cubic perovskite barium metasilicate | rigid-ion Morse (force field) | shear modulus (Hill average): 76.89 GPa | Young's modulus (Hill average): 204.3 GPa | elastic constant C11: 219.6 GPa | elastic constant C12: 188.7 GPa | elastic constant C44: 188.7 GPa | Poisson's ratio (Hill average): 0.329
tetragonal Ta2Pd2AlIn [P-4m2] | r2SCAN | shear modulus (Hill average): 69.97 GPa | Young's modulus (Hill average): 183.3 GPa | elastic constant C11: 262.1 GPa | elastic constant C12: 95.52 GPa | elastic constant C13: 123.7 GPa
orthorhombic LuMoN3 [Ama2] | PET-OMAD-S (machine-learned potential) | shear modulus (Hill average): 63.10 GPa | Young's modulus (Hill average): 160.4 GPa | Poisson's ratio (Hill average): 0.271 | longitudinal speed of sound in a polycrystal: 5.157 km/s | transverse speed of sound in a polycrystal: 2.891 km/s | elastic Debye temperature: 399.7 K
Sr [Im-3m] | PET-OMat-S (machine-learned potential) | shear modulus (Hill average): 5.50 GPa | Young's modulus (Hill average): 14.15 GPa | Poisson's ratio (Hill average): 0.288 [experiment: Sr (fcc, Fm-3m): Young's modulus = 15.69 GPa, Poisson's ratio = 0.28 (polycrystal, derived from measured elastic moduli); Sr (α (A1), Fm-3m): shear modulus = 6.03 GPa (298 K)]
orthorhombic Hf4Co2NiPt [Pmm2] | PET-OMat-S (machine-learned potential) | shear modulus (Hill average): 39.76 GPa | Young's modulus (Hill average): 110.2 GPa | Poisson's ratio (Hill average): 0.385 | longitudinal speed of sound in a polycrystal: 3.981 km/s | transverse speed of sound in a polycrystal: 1.720 km/s | elastic Debye temperature: 226.0 K
orthorhombic Cu2ZnSiS2Se2 [Fmm2] | MACE-MPA-0 (machine-learned potential) | shear modulus (Hill average): 26.47 GPa | Young's modulus (Hill average): 70.33 GPa | Poisson's ratio (Hill average): 0.328 | longitudinal speed of sound in a polycrystal: 4.764 km/s | transverse speed of sound in a polycrystal: 2.408 km/s | elastic Debye temperature: 295.5 K
tetragonal HfZrSnO6 [I4mm] | MACE-MPA-0 (machine-learned potential) | shear modulus (Hill average): 84.99 GPa | Young's modulus (Hill average): 227.7 GPa | elastic constant C11: 355.9 GPa | elastic constant C12: 270.2 GPa | elastic constant C13: 81.04 GPa | elastic constant C33: 551.4 GPa
tetragonal Ni6RhCo [P4/mmm] | MACE-MPA-0 (machine-learned potential) | shear modulus (Hill average): 98.39 GPa | Young's modulus (Hill average): 256.5 GPa | elastic constant C11: 369.4 GPa | elastic constant C12: 108.5 GPa | elastic constant C13: 176.1 GPa | elastic constant C33: 295.2 GPa
tetragonal La2Pd4Si4ON [P4/mmm] | MACE-MPA-0 (machine-learned potential) | shear modulus (Hill average): 35.66 GPa | Young's modulus (Hill average): 98.22 GPa | elastic constant C11: 155.1 GPa | elastic constant C12: 104.3 GPa | elastic constant C13: 120.6 GPa | elastic constant C33: 234.9 GPa
Be3Zn2CdSe3Te3 [Cm] | PET-MAD-S 1.6 (machine-learned potential) | shear modulus (Hill average): 27.62 GPa | Young's modulus (Hill average): 70.59 GPa | Poisson's ratio (Hill average): 0.278 | longitudinal speed of sound in a polycrystal: 4.170 km/s | transverse speed of sound in a polycrystal: 2.312 km/s | elastic Debye temperature: 266.4 K
tetragonal CoAu7 [I4/mmm] | EAM (force field) (remark: not the ground state) | shear modulus (Hill average): 33.60 GPa | Young's modulus (Hill average): 94.68 GPa | elastic constant C11: 199.6 GPa | elastic constant C12: 162.8 GPa | elastic constant C13: 160.5 GPa | elastic constant C33: 195.6 GPa
hexagonal CsNbS2 [P-6m2] | PET-OMat-S (machine-learned potential) | shear modulus (Hill average): 40.78 GPa | Young's modulus (Hill average): 102.3 GPa | elastic constant C11: 130.6 GPa | elastic constant C12: 51.82 GPa | elastic constant C13: 29.86 GPa | elastic constant C33: 142.1 GPa